excess Mo atom in non-crystalline As2Se3, q = 0, mean over supercells; r2SCAN+rVV10 on r2SCAN geometries (remark: not checked against measurements; a learned potential made the glass; a saddle is unconfirmed; a lower path may be missing; the guest binds to a flaw of the glass in some cells; the glass settles at the lowest site, which raises the barrier); barrier to diffuse 10 Å from its lowest-energy site: 2.41 eV
excess Mg atom in non-crystalline Zn2SiO4, q = +2, mean over supercells; r2SCAN+rVV10 on r2SCAN geometries (remark: not checked against measurements; a learned potential made the glass); barrier to diffuse 10 Å from its lowest-energy site: 1.98 eV
single Ti impurity atom in fluorosilicate glass (FSG) (SiOF) with 7% F, q = 0, mean over supercells; PBEsol on r2SCAN geometries (remark: not checked against measurements; the glass is a bond-switching model; charge or spin leaves the guest in some cells; a lower path may be missing); barrier to diffuse 10 Å from its lowest-energy site: 2.18 eV
excess Ni atom in non-crystalline Al2SiO5, q = +1, mean over supercells; DD-PBE0 on r2SCAN geometries (remark: not checked against measurements; a learned potential made the glass); barrier to diffuse 10 Å from its lowest-energy site: 1.49 eV
excess Rh atom in non-crystalline ZrSiO4, q = +1, mean over supercells; r²SCAN (remark: not checked against measurements; a learned potential made the glass); barrier to diffuse 10 Å from its lowest-energy site: 1.89 eV
excess Ca atom in non-crystalline Zr2Al2O7, q = +2, mean over supercells; r2SCAN+rVV10 on r2SCAN geometries (remark: not checked against measurements; a learned potential made the glass; a lower path may be missing); barrier to diffuse 10 Å from its lowest-energy site: 4.29 eV
single interstitial Y atom in a-SiOCN:H with 11% H, q = +1, mean over supercells; r2SCAN+rVV10 on r2SCAN geometries (remark: not checked against measurements; the glass is a bond-switching model; an electronic state is unsure; a lower path may be missing); barrier to diffuse 10 Å from its lowest-energy site: 3.35 eV
excess Mo atom in non-crystalline Al2SiO5, q = 0, mean over supercells; r2SCAN+rVV10 on r2SCAN geometries (remark: not checked against measurements; a learned potential made the glass; an electronic state is unsure; may be too low, as a lower state was found; a lower path may be missing); barrier to diffuse 10 Å from its lowest-energy site: 2.26 eV